Q: What does r²SCAN+U give for ZnCrO(AsO4) (No. 15)?
A: The shear modulus is 58 GPa and the Young's modulus is 153 GPa.

Q: What does DFT (r2SCAN) give for LaIr2O6 (P-31m)?
A: The shear modulus is 43 GPa and the Young's modulus is 118 GPa.

Task: estimate the DFT (r2SCAN) result for TiFeAs (P-62m).
Answer: shear modulus 87 GPa and Young's modulus 220 GPa

Q: What does DFT (r2SCAN) give for Lu6WO12 (No. 148)?
A: The shear modulus is 75 GPa and the Young's modulus is 196 GPa.

Task: estimate the DFT (r2SCAN) result for Sr(H2PO2)2 (No. 15).
Answer: shear modulus 11 GPa and Young's modulus 28 GPa

Q: What does DFT (r2SCAN) give for Ta4Fe4Si7 (No. 139)?
A: The shear modulus is 132 GPa and the Young's modulus is 326 GPa.

Q: What does DFT (r2SCAN) give for BaNb4O6 (No. 123)?
A: The shear modulus is 121 GPa and the Young's modulus is 303 GPa.

Q: What does DFT (r2SCAN) give for AgPtO2 (P2/m)?
A: The shear modulus is 29 GPa and the Young's modulus is 80 GPa.

Task: estimate the DFT (r2SCAN) result for CoGa3 (No. 136).
Answer: shear modulus 71 GPa and Young's modulus 176 GPa

Task: estimate the DFT (r2SCAN) result for K2Na2ZnP2 (No. 166).
Answer: shear modulus 9 GPa and Young's modulus 25 GPa

Q: What does r²SCAN+rVV10 give for Mg3Te2Se (No. 9)?
A: The shear modulus is 14 GPa and the Young's modulus is 39 GPa.

Q: What does DFT (r2SCAN) give for zincochromite (ZnCr2O4)?
A: The shear modulus is 76 GPa and the Young's modulus is 203 GPa.

Task: estimate the DFT (r2SCAN) result for LaFeSi (No. 129).
Answer: shear modulus 31 GPa and Young's modulus 79 GPa

Q: What does DFT (r2SCAN) give for RbOH (P21/m)?
A: The shear modulus is 9 GPa and the Young's modulus is 25 GPa.

Task: estimate the r²SCAN+rVV10 result for (ClOF2)(PF6) (Pna21).
Answer: shear modulus 7 GPa and Young's modulus 20 GPa

Q: What does DFT (r2SCAN) give for V3Cr2 (No. 139)?
A: The shear modulus is 58 GPa and the Young's modulus is 156 GPa.